Computed values

Q: What does r²SCAN give for U2C2As in C2/m?
A: The net magnetization is 0.0 μB/atom.

Task: estimate the r²SCAN result for Co$_{8}$Gd$_{3}$B$_{6}$ in Fmmm.
Answer: net magnetization 0.4 μB/atom